Calculated properties

According to rev-vdW-DF2//r²SCAN+rVV10, 2,2,6,6-tetramethyl-3,5-heptanedione (enol) adsorbed on amorphous SiO2 with 4.1 OH per nm² (coverage 0.34 per nm², intact) (remark: the same calculation in r2SCAN+rVV10 missed its lab check; one small patch, and a learned potential made the glass; the surface is metastable, as it has a lower form) has an adsorption energy, defined as E(adsorbate/surface) − E(surface) − E(free adsorbate) of -1.15 eV.